InV2Cl6 (space group P-31m) by r2SCAN+U+rVV10 -> cell volume per atom 23.4 Å³/atom